[r2SCAN+rVV10] rutile-structured TiO2 with Ti-site Zr substitution (2 in 8 f.u.), one quasi-random cell, stress-free, space group P1 (remark: not checked against measurements): effective coordination number of Zr = 6, largest displacement of Zr from its ideal site = 0.05 Å, largest displacement of O from its ideal site = 0.14 Å
[HSE06 on r2SCAN geometries] amorphous InGaZnO4, Ga atom (bonded to 6 O; 3.02 Å from the defect) at interstitial H (charge -1; as H on metal; nearest metals Ga at 1.6 Å, Ga at 2.6 Å, In at 2.7 Å, Zn at 2.9 Å and Ga at 3.0 Å) (remark: such values missed their lab check; a learned potential made the glass; usually not the lowest form at this charge; the sign means little, as η is near 1): quadrupole coupling C_Q of ⁷¹Ga = 9.1 MHz
[transition-state theory on optB88-vdW//r2SCAN+rVV10] TiN(111), with a full layer of O in the places of the next N, and H on one O in three, carrying the product of Mo(CO)6 → Mo(CO)5* + CO, reaction Mo(CO)5* + H2 → MoH(CO)5* + H* (with that H on an atom that held the fragment), 0.93 nm² cell, gas at 10 Pa (remark: not checked against measurements; other bonds change too; the precursor's own reaction is doubtful; the product can fall back, so it assumes a further step that takes 1 s; the saddle may be that of another motion; with estimated vibrations): log10 of the net rate per site in s⁻¹, ignoring competing reactions (150 °C) = -15.2, log10 of the net rate per site in s⁻¹, ignoring competing reactions (250 °C) = -13.9, log10 of the net rate per site in s⁻¹, ignoring competing reactions (350 °C) = -13.0, log10 of the net rate per site in s⁻¹, ignoring competing reactions (450 °C) = -12.3
[ωB97M-V//r2SCAN+rVV10] fluorinated m-HfO2(-111) with 18.3 F/nm², ligand transfer F* + Zn(C2H5)2 → C2H5* + ZnF(C2H5), which hands C2H5 to a top Hf atom (originally bonded to 5 F and 3 O), 1.31 nm² cell (remark: r2SCAN+rVV10 missed its lab check on barriers; a higher saddle may lie on the way; the starting site has a lower form; the surface is metastable, as it has a lower form): activation barrier (from the adsorbed state) = 0.27 eV, transition-state energy (relative to the separated reactants) = -0.32 eV, reverse barrier (from the adsorbed products) = 0.21 eV, overall barrier (largest rise from any state to a later one, desorption included) = 1.65 eV